hydroxylated m-HfO₂(1̄11) with 2.3 terminal OH, 2.3 bridging OH and 2.3 H₂O per nm², surface Hf atom (bonded to 7 O, and to F of the adsorbate; 2.4 Å below the adsorbate-free surface's top heavy atom) beside reacted XeF2 (split into Xe (with no bond to the surface) and 2 × F (on Hf)), coverage 0.76 × 10¹⁴ cm⁻² by HSE06 ΔSCF on r²SCAN+rVV10 geometries (remark: its lab check passed, but had no case like this; its calibration, in a metal, may not carry over; other products may be lower; less sure for a transition metal in a compound) => Hf 4f7/2 core-level binding energy (CLBE, from the surface's pre-adsorption vacuum level, aligned to one measured peak) 21.39 eV